First-principles data

w-Al0.75Sc0.25N:B with B at 8.33% of cation sites, zero stress, single Al32Sc12B4N48 SQS, homogeneous polarization switching via the nonpolar h-BN-like phase by r2SCAN+rVV10 → volume per cation site at the transition state 21.06 Å³, c/a ratio at the transition state 1.306, calculated VBM–CBM gap (at the transition state) 2.16 eV
Ru(0001), with a full layer of H in fcc hollows, S atom (bonded to 3 Ru of the surface) of adsorbed atomic S, coverage 0.99 per nm² by PBEsol ΔSCF on r2SCAN+rVV10 geometries → S 2p3/2 core-electron binding energy (CEBE) from EF on a scale anchored to one measured line 161.77 eV